Computed values

Formula  Symmetry  System  Method  Volume [Å³ per atom]
Ag8SF6  R-3, no. 148  (10-10)-plane biaxial strain: +1%  r2SCANh+SOC  16.0